- chalcopyrite copper aluminum disulfide (space group No. 122), Sb_Al, site fraction 1/8: PBEsol substitutional energy 3.42 eV